Simulation summary

Formula, Space group, expt., Functional, E_form [eV per atom]
SiP, P2/m, "SiP (Cmc21): formation enthalpy = -61.9 kJ/mol, or -0.321 eV/atom (298 K)", DFT (r2SCAN), -0.13